DFT results

crystal; symmetry; case; functional; result
Li4GeIrO6; C2, #5; 193Ir Mössbauer spectrum; r²SCAN; isomer shift at Ir nuclei with respect to a metallic Ir absorber -0.95 mm/s
CuIrLa2Ge4; Amm2, #38; 193Ir Mössbauer spectrum; r²SCAN; isomer shift at Ir nuclei with respect to a metallic Ir absorber 0.12 mm/s
Pt2IrMg3La3; P-62m, #189; 193Ir Mössbauer spectrum; r²SCAN; isomer shift at Ir nuclei with respect to a metallic Ir absorber 1.58 mm/s
AlIrRhY2; Imm2, #44; 193Ir Mössbauer spectrum; r²SCAN; isomer shift at Ir nuclei with respect to a metallic Ir absorber 1.55 mm/s
SrYIr4; F-43m; 193Ir Mössbauer spectrum; r²SCAN; isomer shift at Ir nuclei with respect to a metallic Ir absorber 1.13 mm/s
IrTi3Se8; R-3m, #166; 193Ir Mössbauer spectrum; r²SCAN+rVV10; isomer shift at Ir nuclei with respect to a metallic Ir absorber -1.16 mm/s
IrLaSi; P6_3/mmc, #194; 193Ir Mössbauer spectrum; r²SCAN; isomer shift at Ir nuclei with respect to a metallic Ir absorber 1.39 mm/s
Al4IrSrSi2; P4/mmm, #123; 193Ir Mössbauer spectrum; r²SCAN; isomer shift at Ir nuclei with respect to a metallic Ir absorber 1.12 mm/s
IrRb3O6; P4/mnc, #128; 193Ir Mössbauer spectrum; r²SCAN; isomer shift at Ir nuclei with respect to a metallic Ir absorber 3.03 mm/s
ScIrSi2; Pnma; 193Ir Mössbauer spectrum; r²SCAN; isomer shift at Ir nuclei with respect to a metallic Ir absorber -0.08 mm/s
IrPt3Ba2O12; C2/m, #12; 193Ir Mössbauer spectrum; r²SCAN; isomer shift at Ir nuclei with respect to a metallic Ir absorber 0.70 mm/s
IrSrRbCl6; P312, #149; 193Ir Mössbauer spectrum; r²SCAN+rVV10; isomer shift at Ir nuclei with respect to a metallic Ir absorber -2.10 mm/s
ZnIrRhFe; F-43m, #216; 193Ir Mössbauer spectrum; r²SCAN; "isomer shift at Ir nuclei with respect to a metallic Ir absorber -0.43 mm/s; quadrupole splitting (QS) at the Ir site 0.00 mm/s"
In6IrSr2; P-3m1, #164; 193Ir Mössbauer spectrum; r²SCAN; isomer shift at Ir nuclei with respect to a metallic Ir absorber -0.55 mm/s
IrLa6Se3S2; C2/m, #12; 193Ir Mössbauer spectrum; r²SCAN+rVV10; isomer shift at Ir nuclei with respect to a metallic Ir absorber 3.69 mm/s
Ag4IrSc5; P4/mmm, #123; 193Ir Mössbauer spectrum; r²SCAN; isomer shift at Ir nuclei with respect to a metallic Ir absorber 1.51 mm/s
IrSr8Ba2; C2/m, #12; 193Ir Mössbauer spectrum; r²SCAN; isomer shift at Ir nuclei with respect to a metallic Ir absorber 3.16 mm/s
In5Ir2Y4; P2/m, #10; 193Ir Mössbauer spectrum; r²SCAN; isomer shift at Ir nuclei with respect to a metallic Ir absorber 1.49 mm/s
Y3IrAl3SnSi; P-6; 193Ir Mössbauer spectrum; r²SCAN; isomer shift at Ir nuclei with respect to a metallic Ir absorber 0.71 mm/s
IrRh2La6; P2_1/c, #14; 193Ir Mössbauer spectrum; r²SCAN; isomer shift at Ir nuclei with respect to a metallic Ir absorber 3.87 mm/s
AlIr2YCa; Imm2, #44; 193Ir Mössbauer spectrum; r²SCAN; isomer shift at Ir nuclei with respect to a metallic Ir absorber 1.42 mm/s
IrLa4Ge; P2_1/m, #11; 193Ir Mössbauer spectrum; r²SCAN; isomer shift at Ir nuclei with respect to a metallic Ir absorber 2.89 mm/s
Cu2FeIrO4; P-3m1; 193Ir Mössbauer spectrum; r²SCAN; isomer shift at Ir nuclei with respect to a metallic Ir absorber -1.98 mm/s
RhIrGa2; P4/mmm; 193Ir Mössbauer spectrum; r²SCAN; isomer shift at Ir nuclei with respect to a metallic Ir absorber -1.17 mm/s
IrRuMn6; P4/m, #83; 193Ir Mössbauer spectrum; r²SCAN; isomer shift at Ir nuclei with respect to a metallic Ir absorber 0.86 mm/s
IrCo2Hf2; P4/mbm, #127; 193Ir Mössbauer spectrum; r²SCAN; isomer shift at Ir nuclei with respect to a metallic Ir absorber 0.51 mm/s
In3IrSr3Ge2; P-62m, #189; 193Ir Mössbauer spectrum; r²SCAN; isomer shift at Ir nuclei with respect to a metallic Ir absorber -0.07 mm/s
SnIrAs; P2_1/c, #14; 193Ir Mössbauer spectrum; r²SCAN; isomer shift at Ir nuclei with respect to a metallic Ir absorber -0.10 mm/s
IrRu; Pmmn, #59; 193Ir Mössbauer spectrum; r²SCAN; isomer shift at Ir nuclei with respect to a metallic Ir absorber 0.54 mm/s
InIrLa3; P2_1/m, #11; 193Ir Mössbauer spectrum; r²SCAN; isomer shift at Ir nuclei with respect to a metallic Ir absorber 2.94 mm/s
InZn2IrBa; P4/mmm, #123; 193Ir Mössbauer spectrum; r²SCAN; isomer shift at Ir nuclei with respect to a metallic Ir absorber 0.15 mm/s
CuRhIrS4; Imma; 193Ir Mössbauer spectrum; r²SCAN; isomer shift at Ir nuclei with respect to a metallic Ir absorber -0.31 mm/s